Simulation summary

Task: estimate the r2SCAN result for PbTaS2 (P63/mmc) (r2SCAN-relaxed structure).
Answer: mean Fermi velocity vF 9.23 ×10⁵ m/s

Task: estimate the HSE06 result for interstitial H near the interface of pseudomorphic Al0.25Ga0.75N on GaN(0001) (2.7 Å into the GaN from interface 1, the Ga face, (0001), of GaN against Al0.25Ga0.75N, bonded to 1 Ga + 1 N at charge +1, bonded to 3 Ga at charge -1) (remark: one site in one model).
Answer: integrated spin density in charge state +1 0.00 Bohr magnetons, shortest bond length of the H atom, to N, charge state +1 1.005 angstrom and IAO-based partial atomic charge on H at total charge +1 0.24 e

Task: estimate the ωB97M-V/SMD//B3LYP-D4 result for the first transition state in the aqueous oxidation of the Si-Ge bond of SiH2(GeH3)-GeH3 (a cluster model of SiGe) by HO2⁻ (3 further explicit waters, etchant at 1 mol/L, multistep oxidation; at this point: Si-O forms).
Answer: Wiberg bond order between the central Si and the leaving Ge 0.97, intrinsic atomic orbital partial charge on the central silicon atom 0.37 e, leaving Ge atom charge (IAO) 0.21 e and WBI of the forming Si–O bond 0.16

Task: estimate the PBEsol result for a perovskite-type SrTiO3/CaZrO3 superlattice with (111) interfaces (2 and 2 cation planes in turn, stress-free, space group R3, pseudocubic axes a ≤ b ≤ c) (remark: not checked against measurements; the cell is polar, so this may be a frozen ferroelectric's response; omits the quantum motion that keeps real SrTiO3 non-polar).
Answer: formal-charge ionic polarization 32.7 μC/cm²